{"formula": "Mo3Si", "sg": "Pm-3n", "case": "substitutional manganese on the molybdenum site (MnMo), chemical potentials bounded by the elemental phases or spontaneous vacancy formation, competing compounds not considered", "xc": "r2SCAN", "remark": "not checked against measurements", "solution energy (Mo-rich, Mn from bulk Mn) [eV]": 0.59, "solution energy (Si-rich, Mn from bulk Mn) [eV]": 0.15}